compound, symmetry, case, method, transition level above valence band (0/-1) [eV], transition level below conduction band (0/-1) [eV]
BaMgAsF, P4/nmm, K on Ba's site, HSE06, 0.09, 2.11